Calculated properties

ωB97X-D3(BJ) predicts that the transition state of the gas-phase ligand exchange TaHI4 + AlH3 → TaH2I3 + AlH2I (singlet path, step 2 of 2) has a distance between the Al and I atoms that become bonded in the reaction of 2.61 Å and an Al-I Mayer bond order (bond formed by the reaction) of 0.69.
GGA-PBEsol predicts that the band of the skeletal bend at N bonded to two C and Hf (mixed with the skeletal bend at Hf bonded to N and six O; the lower in wavenumber of 2 such; one mode per cell) at the reacting site after the step SiMe2(NMe2)2 → SiMe2(NMe2)* + NMe2* on m-HfO2(-111) surface without adsorbates (cell area 1.3 nm²) (remark: not checked against measurements; the product may have lower forms; less sure, as it couples to atoms that were held) has an out-of-plane IR intensity per cell of 6.5 km/mol.
PBEsol on r²SCAN geometries gives a Pt-on-C substitution (Pt_C) in Ti2CN in No. 141 (ordered alloy) (remark: not checked against measurements) a Pt impurity formation energy, referenced to bulk Pt and diamond of 4.91 eV.
GGA-PBEsol gives IrSi (iridium monosilicide) in No. 62 (MnP prototype, b < a < c setting, [010] tensile loading, other stresses relaxed to zero) (remark: past the first instability in r2SCAN) a tensile Cauchy stress σ at a strain of 17.5% of 12.4 GPa, a tensile Cauchy stress σ at a strain of 20% of 15.5 GPa, a tensile Cauchy stress σ at a strain of 22.5% of 18.1 GPa, a tensile Cauchy stress σ at a strain of 25% of 19.5 GPa, a tensile Cauchy stress σ at a strain of 27.5% of 19.8 GPa and a tensile Cauchy stress σ at a strain of 30% of 19.3 GPa.